First-principles data

[ωB97M-V//ωB97X-D3(BJ)] gas-phase bond cleavage in MnOCl₂⁻ yielding MnCl₂ + O⁻ (remark: not checked against measurements; spin-contaminated): dissociation energy at 0 K = 4.32 eV
[ωB97M-V//ωB97X-D3(BJ)] the gas-phase dissociation SiHEt2⁺ → SiHEt⁺ + C2H5 (remark: not checked against measurements): dissociation energy at 0 K = 4.15 eV
[ωB97M-V//ωB97X-D3(BJ)] reaction Rh(SiH₃)(CO)₂⁺(g) → Rh(CO)₂(g) + SiH₃⁺(g) (remark: not checked against measurements): dissociation energy at 0 K = 3.17 eV
[ωB97M-V//ωB97X-D3(BJ)] gas-phase dissociation Se(SiMe3)⁺ → Se + SiMe3⁺ (remark: not checked against measurements): dissociation energy at 0 K = 1.14 eV
[ωB97M-V//ωB97X-D3(BJ)] gas-phase dissociation Ni(EtCp)(OH)⁺ → Ni(EtCp) + OH⁺ (remark: not checked against measurements; spin-contaminated): dissociation energy at 0 K = 9.21 eV
[ωB97M-V//ωB97X-D3(BJ)] gas-phase dissociation GaMe2(OMe)⁻ → GaMe2⁻ + OCH3 (remark: not checked against measurements; the ion is at best metastable): dissociation energy at 0 K = 3.01 eV
[ωB97M-V//ωB97X-D3(BJ)] gas-phase dissociation SiMe3(nBu)⁺ → SiMe2(nBu)⁺ + CH3 (remark: not checked against measurements): dissociation energy at 0 K = 0.91 eV
[ωB97M-V//ωB97X-D3(BJ)] gas-phase Cl-loss channel [LaCl₃(AsH₃)]⁺ → [LaCl₂(AsH₃)]⁺ + Cl (remark: not checked against measurements): dissociation energy at 0 K = 1.63 eV
[ωB97M-V//ωB97X-D3(BJ)] the gas-phase dissociation Mo(NtBu)2(OH)⁻ → Mo(NtBu)2 + OH⁻ (remark: not checked against measurements; a ground state's spin is unsure): dissociation energy at 0 K = 4.55 eV
[ωB97M-V//ωB97X-D3(BJ)] the gas-phase dissociation CHF2CF2CH2F⁻ (in loosely held pieces) → CHF2CF2CH2 + F⁻, parent molecule: 1,1,2,2,3-pentafluoropropane (remark: not checked against measurements; the ion is at best metastable): dissociation energy at 0 K = 1.35 eV
[ωB97M-V//ωB97X-D3(BJ)] the gas-phase dissociation ZnEt(iPr)⁻ → Zn(iPr)⁻ + C2H5 (remark: not checked against measurements; more diffuse functions might bind the anion more; the ion is at best metastable): dissociation energy at 0 K = 1.50 eV
[ωB97M-V//ωB97X-D3(BJ)] gas-phase dissociation CuEt⁻ → Cu⁻ + C2H5 (remark: not checked against measurements): dissociation energy at 0 K = 1.41 eV